First-principles data

As2C3Ti5 (R-3m)
functional: r²SCAN
E_form: -1.01 eV atom⁻¹

Al2O3 (Cc)
functional: HSE06
theoretical lowest direct bandgap: 5.82 eV
measured: Al2O3 (hR10, R-3c): band gap 8.7 eV (ceramic, >99% purity)